{"compound": "MgHfRhGa", "space_group": "F-43m", "method": "r²SCAN", "real part of the complex refractive index at 193 nm": 1.460, "extinction coefficient at 193 nm": 2.310}